Formula  Case  Theory  Result
antipolar Pbca phase of ZrO2 with Sc substituted on 6.25% of the cation sites and 1.56% of the O sites vacant for charge compensation  polar-phase (001) in-plane lattice, ε_∥ = 0%, this phase in its lowest-energy epitaxial orientation, single quasirandom Zr30Sc2O63 supercell  r2SCAN+rVV10  Bader charge of Sc (average) 2.11 e; Bader charge of Zr (average) 2.69 e; Bader charge of O (average) -1.35 e
antipolar Pbca phase of Hf0.5Zr0.5O2 with Sc substituted on 6.25% of the cation sites and 1.56% of the O sites vacant for charge compensation  polar-phase (111) in-plane lattice, ε_∥ = +3%, this phase in its lowest-energy epitaxial orientation, single quasirandom Hf15Zr15Sc2O63 supercell  r2SCAN+rVV10  Bader charge of Sc (average) 2.12 e; Bader charge of Hf (average) 2.73 e; Bader charge of Zr (average) 2.69 e; Bader charge of O (average) -1.36 e